added K atom in a-TeO2, charge 0, mean over cells by DFT (r2SCAN) (remark: a learned potential made the glass; charge or spin leaves the guest in some cells) => q_Bader(K) at the migration saddle 0.83 e, transition-state total magnetic moment for migration 1 μB, K nearest-neighbor distance at the top of the migration barrier 2.42 Å, strain energy of the glass at the transition state of migration 3.13 eV
tungsten in Im-3m, No. 229, potassium at a substitutional site by DFT (r2SCAN) => partial charge on potassium from Bader analysis 0.39 e, local magnetic moment on K 0 μB, V_rel 5.7 Å³, d_min(K-W) 2.81 Å
added K atom in a-Ir45Ta55, relaxed from the largest voids, mean over sites by DFT (r2SCAN) (remark: a learned potential made the glass) => electrons lost by K at its resting site (Bader analysis) 0.53 e, volume assigned to potassium at rest by Bader partitioning of the charge density 13.6 Å³, K magnetic moment at the energy minimum 0 μB, minimum interatomic distance to K at its resting site 2.69 Å
alpha-quartz silica, boron–potassium defect pair (B_Si–K_i), charge 0, atom: K with 7 O at 2.41 to 3.12 Å, 1 B at 2.81 Å and 2 Si at 2.95 to 2.99 Å, part of the defect by DFT (r2SCAN) => K Bader charge q (ground state) 0.84 e